Simulation summary

| crystal | symmetry | case | theory | remark | result |
|---|---|---|---|---|---|
| reaction TaCl5* → TaCl4* + Cl* on Al-terminated Al3Ta(110) precovered with 3.6 CH3CH(CH2)CH3 per nm² | - | A = 1.4 nm² | rev-vdW-DF2 | the layer rearranges into a higher form than its reference, and a lower one may exist | d_TS(Ta-Cl), breaking bond 3.30 Å; magnitude of the imaginary frequency at the transition state in the rigid-slab approximation 6 cm^-1; total net Bader charge of the adsorbed species in the TS geometry -1.99 e; ZPVE correction to the forward barrier height -0.01 eV |
| CuAu-I ordered InGaAs2 | - | Te_As-Va_In complex, alloy with ordered site occupancies, energetically preferred defect structure taken separately for each charge | hybrid DFT (HSE06) | not checked against measurements | ΔV_rel (q = -1, E_F = E_V) -16.0 Å^3; relaxation volume ΔV_rel of the -1 charge state, Fermi energy at the conduction band edge -32.6 Å^3; ∂E^f/∂ε_biax, (001) plane, tensile ε > 0, q = -1, E_F = VBM 164 meV/%; formation energy change per unit tensile strain under uniaxial stress along [100] (tetragonal axes), lowest value over orientations, q = -1, E_F at the valence band maximum 45 meV/%; max. dE_f/dε over orientations (uniaxial stress ∥ [100], tetragonal cell, tensile ε > 0, q = -1, E_F = E_VBM) 115 meV/% |
| bcc tantalum metal | - | cobalt–vacancy pair moving on the tantalum sublattice, path: the lowest for long-range travel | DFT (PBEsol) | this method missed its lab check | lowest principal value of the elastic dipole difference, saddle point minus orientation-averaged ground state (positive = expansive) 2.4 eV; middle principal value of the elastic dipole difference between the transition state and the orientational average of the ground state, positive for expansion 2.4 eV; largest eigenvalue of ΔP_ij = P_ij(saddle) − ⟨P_ij(ground state)⟩ averaged over orientations (positive for lattice expansion) 5.1 eV |
| 2×1-reconstructed Si(100) slab with both atoms of every dimer singly F-terminated | - | intact adsorbed AlMe3, adsorbed at a surface density of 0.85 × 10¹⁴ per cm² | r2SCAN on r2SCAN+rVV10 geometries | at best metastable, as a reacted form is lower | change in vacuum level on adsorption (after minus before) 0.01 eV |
| InN in the P63mc structure containing 8.9×10²⁰ tin impurities per cubic centimeter on 2.78% of the indium lattice positions | - | non-SOC calculation, ordered array of neutral impurities, host at its undoped r2SCAN lattice constants | DFT (r2SCAN) | not checked against measurements | Fermi level relative to the conduction band minimum in the rigid-band model of the undoped host with the same number of electrons 1.582 eV; DOS at the Fermi level in the rigid-band approximation (undoped host, same electron density) 1.7e+21 per eV per cm³ |
| beta-Ga2O3 | C2/m | Fe on Ga's site next to Zn on Ga's site, charge -1, spin 5/2, on the Ga site with 4 O at a mean 1.84 Å and the Ga site with 6 O at a mean 2.00 Å, about C1 symmetry, nucleus: Ga with 6 O at 1.89 to 2.09 Å, 3.02 Å from the atom with the most spin | PBEsol on HSE06 geometries | - | ⁶⁹Ga nuclear quadrupole coupling eQV_zz/h -11.2 MHz; atomic spin population (Voronoi partitioning) 0.009 electrons |
| amorphous In-Ga-Zn-O (In:Ga:Zn = 2:1:3) | - | O atom (bonded to 4 Zn; 3.06 Å from the defect) at an O vacancy (charge 0; the missing O was bonded to 1 Ga and 3 Zn; nearest metals Ga at 1.6 Å, Zn at 1.7 Å, Zn at 1.9 Å, Zn at 2.4 Å and Zn at 3.4 Å) | LAK on r2SCAN geometries | such values missed their lab check; a learned potential made the glass | ¹⁷O quadrupolar coupling constant C_Q -2.45 MHz |
| amorphous In-Ga oxide (In:Ga = 2:1) | - | O atom (bonded to 4 In; 3.28 Å from the defect) at an O vacancy (charge +2; the missing O was bonded to 2 In and 1 Ga; nearest metals Ga at 2.0 Å, In at 2.2 Å, In at 2.6 Å, In at 3.0 Å and Ga at 3.4 Å) | HSE06 on r2SCAN geometries | such values missed their lab check; a learned potential made the glass | ¹⁷O quadrupolar coupling constant C_Q 2.22 MHz |
| hydroxylated α-cristobalite SiO2(101) (single silanols, 4.9 OH/nm²) | - | Mn atom (in CHMnO2; bonded to O, and to 3 O of the surface) of the adsorbed product of the step O-Mn(EtCp)* + HCOOH → O-Mn(O2CH)* + EtCpH (earlier: Mn(EtCp)2 binds at O-H and loses EtCp as EtCpH), adsorbed at a surface density of 0.61 × 10¹⁴ per cm² | PBEsol ΔSCF on r2SCAN+rVV10 geometries | not checked against measurements; the product may have lower forms; less sure, as electrons probably drifted into a level that the hole pulls down; about the mean of a spin-split line; less sure for a transition metal in a compound | core-level Mn 2p3/2 binding-energy shift (relative to Mn bonded to 8 C in gaseous Mn(MeCp)(CO)3) 0.86 eV |
| the reaction H2O* → OH* + H* on Ru(0001) precovered with 6.9 CH3 per nm² | - | 1.02 nm² cell | harmonic transition-state theory on rev-vdW-DF2 | this method missed its lab check on clean surfaces' barriers | log10(k_1/s⁻¹), forward step, T = 200 °C 8.6; log10(k_1/s⁻¹), forward step, T = 300 °C 9.3; log10(k_1/s⁻¹), forward step, T = 400 °C 9.8; log10 of the reverse reaction rate per site in s⁻¹ at unit coverages and 300 °C 7.4 |
| bare (10-10) face of beta-Si3N4 | - | surface N atom (bonded to 2 Si, and to Hf of the adsorbate; level with the adsorbate-free surface's top heavy atom) beside reacted Hf(NMe2)4 (split into C6H17HfN3 (on N and Si), H (on N) and C2H6N (on Si)), adsorbed at a surface density of 0.76 × 10¹⁴ per cm² | PBEsol ΔSCF on r2SCAN+rVV10 geometries | its lab check passed, but had no case like this; other products may be lower | BE(N 1s) relative to E_vac of the surface prior to adsorption (single-line experimental calibration) 402.80 eV; XPS chemical shift of N 1s from the substrate component -0.86 eV |
| surface reaction CH3CHCHC* → CH3CCHC* + H* over θ-CuAl2(101) (Al/Cu termination) | - | - | RPBE//rev-vdW-DF2 | the surface itself rearranges | energy barrier for the surface reaction from the adsorbed initial state 1.20 eV |
| reaction W((CH3)3CN)2(N(CH3)2)2* → W((CH3)3CN)2(CH3NCH2)(N(CH3)2)* + H* on Si-terminated tetragonal WSi2(112) | - | - | rev-vdW-DF2 | - | d_TS(C-H), breaking bond 1.80 Å; magnitude of the imaginary frequency at the transition state in the rigid-slab approximation 680 cm^-1; total net Bader charge of the adsorbed species in the TS geometry -1.14 e |
| otherwise unpassivated InAs(110) surface | - | reaction H* + H* → H2(g) (recombinative desorption) at two top atoms that face each other across a trough (In-H and As-H), surface supercell of 1.57 nm² | RPBE//r2SCAN+rVV10 | not checked against measurements | ΔE to the non-interacting products (reaction energy) -0.66 eV; energy change of reaction up to the adsorbed products -0.62 eV; desorption energy E_des (gaseous product) -0.04 eV |
| zinc-blende gallium(III) arsenide | - | O_As-Se_As complex, charge +1, spin 1/2, about Cs symmetry, nucleus: As with 4 Ga at 2.44 to 2.46 Å, 2.46 Å from the atom with the most spin, mean of 2 alike | hybrid DFT (HSE06) | this charge is never the stable one | ⁷⁵As NQCC 26.9 MHz; quadrupolar asymmetry parameter η_Q 0.43; atomic spin population (Voronoi partitioning) 0.085 electrons; integrated s spin density inside the atomic PAW sphere 0.005 electrons; p-projected spin magnetization within the atom's PAW sphere 0.039 electrons; N_d↑ − N_d↓ in the atom's PAW sphere 0.002 electrons |
| bare NiSi(010), in the setting Pnma, whose b is the shortest axis | - | surface Ni atom (bonded to 4 Si, and to I and Hf of the adsorbate; 0.2 Å above the adsorbate-free surface's top heavy atom) beside reacted HfI4 (split into HfI2 (on Ni and Si), I (on Ni) and I (on Si)), coverage 0.89 per nm² | RPBE ΔSCF on r2SCAN+rVV10 geometries | its lab check passed, but had no case like this; the thin slab distorts; the surface is metastable, as it has a lower form; other products may be lower | XPS chemical shift of Ni 2p3/2 from the substrate component -0.69 eV |
| amorphous organosilicate dielectric (SiCOH) containing one -CH3 group per silicon atom (simulated as Si22C22O33H66) | - | reaction Si-O + H2S → Si-SH + H-O of one molecule with one Si-O bond, 3 typical bonds, averaged | r2SCAN+rVV10 | this method missed its lab check on reaction energies; the glass is a bond-switching model | reaction energy ΔE referenced to the isolated molecule and the bare glass, negative if favorable 0.85 eV |
| amorphous In-Ga-Zn-O (In:Ga:Zn = 2:1:2) | - | Zn atom (bonded to 4 O at 1.94 to 2.03 Å), quenched structure 5, no defects | HSE06 on r2SCAN geometries | such values missed their lab check; a learned potential made the glass | ⁶⁷Zn quadrupole coupling constant (C_Q) 26.4 MHz |
| BTO (BaTiO3) | P4mm | (101) slab, tetragonal perovskite structure, 17.2 Å slab, relaxed in the 1×1 cell, cut between atomic planes 0.05 Å apart, with O outermost on both sides | DFT (r2SCAN) | in r2SCAN the structure is unstable, or nearly so, even before it's strained; may depend on the slab's thickness; may be a surface state | depth of the highest occupied level below the vacuum level, smaller of 2 distinct values 4.01 eV; ionization potential, higher of its 2 distinct values 6.09 eV |
| H_i in a-In-Hf-Zn-O (In:Hf:Zn = 3:1:2) | - | 145-atom model no. 4, E_F = E_CBM, chemical potential from ½H2 | hybrid DFT (HSE06) | a learned potential made the glass; the activation energy is too high, to judge by measurements on In-Ga-Zn oxides | sum of the lowest formation energy and the long-range migration barrier, charge +1 0.48 eV |
| diamond-cubic germanium | - | C_Ge-S_Ge complex, at the measured lattice, charge 0, C3v symmetry, local vibrational mode: the highest of 2, 2-fold degenerate | hybrid DFT (HSE06) | - | harmonic frequency calculated in the 64-atom host supercell with one k-point 718 cm^-1 |
| Mo(110) slab with a p(2×1) array of O adatoms in threefold-coordinated hollows (½ monolayer) | - | surface Mo atom (bonded to O and 10 Mo, and to O of the adsorbate; 1.0 Å below the adsorbate-free surface's top heavy atom) beside reacted Hf(MeCp)2Me(OMe) (split into C13H17HfO (on Mo and O) and CH3 (on Mo)), adsorbed at a surface density of 0.55 × 10¹⁴ per cm² | RPBE ΔSCF on r2SCAN+rVV10 geometries | its lab check passed, but had no case like this; other products may be lower | Mo 3d5/2 binding energy (referenced to the Fermi level, calibrated to one measured line) 228.07 eV; XPS chemical shift of Mo 3d5/2 from the substrate component 0.17 eV |
| amorphous In-Ga-Zn-O (In:Ga:Zn = 1:1:4) | - | O atom (bonded to 1 Ga and 2 Zn; 1.94 Å from the defect) at interstitial H (charge -1; as a hydroxyl; nearest metals Zn at 2.5 Å, Zn at 2.5 Å, Zn at 2.5 Å, Zn at 2.8 Å and Ga at 3.2 Å) | LAK on r2SCAN geometries | such values missed their lab check; a learned potential made the glass; it may ionize in a larger cell; metals trap two of the electrons, and in HSE06 such forms are almost never as stable as charge +1 | ¹⁷O quadrupolar coupling constant C_Q 2.87 MHz |
| Al8SbAs7 | F-43m | Ta_Al center, ordered alloy, 16e site, 4 As neighbours at a mean 2.48 Å | r2SCAN with HSE06 band edges | spin-orbit coupling matters here, and is left out; less sure for a partly filled d or f shell | (+2/+1) double donor level above the valence band 0.30 eV; (+2/+1) double donor level below the conduction band 1.35 eV; (+1/0) donor level above the valence band 0.77 eV; (+1/0) donor level below the conduction band 0.89 eV |